{"formula": "Zr-Ni-Ga compound Zr6NiGa2", "sg": "P-62m", "case": "(20-21) slab", "xc": "r2SCAN", "γ_surf [J/m2]": 1.82}
{"formula": "Ba3BiN", "sg": "P63/mmc", "xc": "r2SCAN+rVV10", "a-axis lattice thermal conductivity at 300 K (r2SCAN, phonon BTE) [W/mK]": 0.89, "b-axis κl at T = 300 K obtained by solving the BTE with the r²SCAN functional [W/mK]": 0.89, "κL along c at 300 K (r2SCAN-BTE) [W/mK]": 2.79, "phonon mean-free-path at a normalised accumulated thermal conductivity of 0.5 at 300 K (Peierls–Boltzmann equation, r²SCAN) [nm]": 8.6, "isotropic average of the lattice thermal conductivity tensor at 300 K without isotopic disorder (phonon Boltzmann equation, r2SCAN meta-GGA) [W/mK]": 1.53, "four-phonon scattering fraction for heat-carrying modes at 300 K from the Boltzmann transport equation with r2SCAN [%]": 13.9}
{"formula": "lithium lanthanum chloride LiLaCl4", "sg": "I41/a", "case": "temperature: 300", "xc": "Boltzmann equation in PET-MAD, on a structure that the potential relaxed and DFT didn't", "wave-like tunneling fraction of κL at 300 K from the Boltzmann transport equation with a machine learning potential [%]": 15.00, "four-phonon scattering rate normalized to the total rate for heat-carrying phonons at 300 K (BTE with MLP force constants) [%]": 10.0, "κ-weighted median phonon MFP (MLIP, BTE, 300 K) [nm]": 20.7, "lattice thermal conductivity along the a axis at 300 K from the Boltzmann transport equation with a machine learning interatomic potential [W/mK]": 1.28, "MLIP-based phonon thermal conductivity in the b direction at 300 K from Boltzmann transport theory [W/mK]": 1.28, "lattice thermal conductivity along [001] at 300 K obtained by solving the BTE with MLIP force constants [W/mK]": 1.50}
{"formula": "calcium cadmium beryllium oxide CaCd2BeO4", "sg": "I-42m", "xc": "r2SCAN", "V/N [A^3/atom]": 13.3}
{"formula": "olivine-type NaGdGeO4", "xc": "Boltzmann equation in r2SCAN", "remark": "without scattering by spins", "lattice thermal conductivity anisotropy ratio κ_max/κ_min at 300 K (BTE, r2SCAN)": 1.52, "κ_lat along the lowest-conductivity axis (T = 300 K, r²SCAN) [W/mK]": 3.14, "average κL at 300 K (BTE, r2SCAN) [W/mK]": 3.85}
{"formula": "Nb3B2", "sg": "P4/mbm", "xc": "time-dependent r2SCAN", "main peak position of the TDDFT energy-loss function [eV]": 22.8}
{"formula": "copper silicide CuSi", "sg": "Immm", "case": "(001) slab", "xc": "r2SCAN", "γ_surf [J/m2]": 0.81}
{"formula": "Cu4GeO4", "sg": "P42/n", "xc": "phonons at Γ and the response to a field (r2SCAN)", "static dielectric constant used in AMSET": 10.3, "effective polar optical phonon energy ħω_po [meV]": 38}
{"formula": "Li-Ag-Ga compound Li2Ag7Ga3", "sg": "I4/mmm", "xc": "r2SCAN", "E_f [eV atom⁻¹]": -0.12}
{"formula": "Zn4TeSe3", "sg": "R3m", "xc": "Boltzmann equation in r2SCAN+rVV10", "Wigner coherence term as a fraction of the total lattice thermal conductivity at 300 K (r2SCAN, Boltzmann transport) [%]": 2.00, "lattice thermal conductivity anisotropy ratio κ_max/κ_min at 300 K (BTE, r2SCAN)": 1.28, "smallest eigenvalue of the κL tensor at 300 K (r2SCAN-BTE) [W/mK]": 10.22, "mean relative phonon linewidth at 300 K (BTE, r2SCAN) [%]": 1.00, "r²SCAN+rVV10 κl,avg at T = 300 K [W/mK]": 12.1}
{"formula": "Be2SnGeP4(114)", "sg": "I-4", "xc": "r2SCAN", "remark": "may be polar", "γ_surf [J/m2]": 1.15}
{"formula": "copper magnesium tin telluride Cu2MgSnTe4", "sg": "I-4", "case": "(110) slab", "xc": "r2SCAN+rVV10", "remark": "may be polar", "γ_surf [J/m2]": 0.53}
{"formula": "zinc-blende calcium sulfide", "xc": "time-dependent r2SCAN", "main peak position of the TDDFT energy-loss function [eV]": 13.2}
{"formula": "mercury beryllium telluride Hg2BeTe3", "sg": "Cmc21", "xc": "Slack's formula on r2SCAN+rVV10's elastic constants", "Slack-model lattice thermal conductivity κL at 300 K [W/mK]": 1.18}
{"formula": "weberite strontium pyroantimonate", "xc": "r2SCAN", "remark": "without LO-TO splitting", "highest Γ-point phonon frequency [cm^-1]": 776}
{"formula": "Tl2SnP2S6", "sg": "P-3m1", "xc": "r2SCAN+rVV10", "E_f [eV atom⁻¹]": -0.44}
{"formula": "copper tantalum telluride CuTa2Te4", "sg": "Pm", "xc": "r2SCAN, for the best-conducting or the mean polarisation", "remark": "above a zero of ε1 at 1.64 eV that is too damped to count", "lowest plasmon energy for the electric field along the most conductive direction or averaged over directions [eV]": 18.44}
{"formula": "magnesium indium telluride", "sg": "I-4", "xc": "r2SCAN", "calculated band gap [eV]": 1.72}
{"formula": "Ir2HfSi", "sg": "Cmcm", "xc": "phonons alone in r2SCAN, at 300 K", "mean free path of conduction electrons at 300 K with the r2SCAN meta-GGA [nm]": 3.4}
{"formula": "zinc thiogallate", "sg": "P-42m", "xc": "r2SCAN", "compression modulus [GPa]": 58}
{"formula": "Fe-Ga compound FeGa", "sg": "R-3m", "xc": "r2SCAN", "compression modulus [GPa]": 129}
{"formula": "Li8SiO6", "sg": "P63cm", "xc": "HSE06", "calculated direct gap Eg^dir [eV]": 6.49, "crystallographic density Dx [g cm⁻³]": 2.24, "decomposition energy ΔEd (compound minus competing phases) [meV per atom]": -8}
{"formula": "Ag2CuAsO4", "sg": "P1", "xc": "HSE06", "magnetic moment per atom [μB per atom]": 0.00}
{"formula": "beryllium cadmium tin arsenide BeCdSn2As4", "sg": "I-42m", "xc": "r2SCAN+rVV10", "highest principal lattice thermal conductivity (LTC) at 300 K from an r2SCAN phonon BTE calculation [W/mK]": 14.97, "gain in phonon thermal conductivity at 300 K on removing isotope scattering (r2SCAN with a dispersion correction) [%]": 4.0}
{"formula": "V8O", "sg": "I4/mmm", "xc": "r2SCAN, with independent particles", "extinction coefficient κ of the film at a wavelength of 193 nm": 2.36, "thin-film refractive index (n) at λ = 193 nm": 0.92}
{"formula": "Li2EuGeS4", "sg": "I-42m", "xc": "r2SCAN", "compression modulus [GPa]": 45}
{"formula": "Na2UTeO7", "sg": "Imma", "case": "temperature: 900, bands: hse06, carriers: electrons, doping: 19", "xc": "r2SCAN's bands fitted to HSE06's (with spin-orbit coupling)", "band gap used in the calculation (HSE06 with spin-orbit coupling) [eV]": 3.39}
{"formula": "Sr-In compound SrIn2", "sg": "P63/mmc", "xc": "r2SCAN", "E_f [eV atom⁻¹]": -0.62}
{"formula": "yttrium gallium silicide Y3Ga3Si", "sg": "Imm2", "xc": "r2SCAN", "current spin polarisation (positive for majority spin) [%]": 32, "lowest plasma frequency ωp along any direction [eV]": 2.74, "plasma frequency maximized over polarization directions [eV]": 3.87, "ρλ product [10⁻¹⁶ Ω m²]": 22.2, "ρ0λ along the optimal transport axis [10⁻¹⁶ Ω m²]": 15.7, "(ρλ)_max (worst axis) [10⁻¹⁶ Ω m²]": 30.0}
{"formula": "Cd3ZnO4", "sg": "Pmn21", "xc": "r2SCAN", "highest principal lattice thermal conductivity (LTC) at 300 K from an r2SCAN phonon BTE calculation [W/mK]": 8.08, "fraction of bulk lattice thermal conductivity retained at a grain size of 50 nm at 300 K (r2SCAN) [%]": 59.1}
{"formula": "tin ditelluride", "sg": "P-3m1", "xc": "r2SCAN", "hyperbolic window width ΔE [eV]": 0.00, "C*": 22, "L*": 90, "a* value": -1, "yellowness (b*)": 22, "minimum plasma energy over polarizations [eV]": 5.99}
{"formula": "strontium silver antimonide Sr3Ag4Sb4", "sg": "Immm", "xc": "r2SCAN", "crystallographic density Dx [g cm⁻³]": 6.75, "decomposition energy ΔEd (compound minus competing phases) [meV per atom]": 14, "energy of cohesion [eV atom⁻¹]": 3.16, "density of states at the Fermi energy [per eV per atom]": 0.15}